According to r²SCAN+SOC, CoPd2PtSi5 (#156) (+1.5% [0001] uniaxial strain) has a calculated band gap of 0.00 eV. At the HSE06 hybrid DFT level, Mg2Cd5STe6 (Cm) (-1% uniaxial strain along [010]) shows a calculated band gap of 1.73 eV.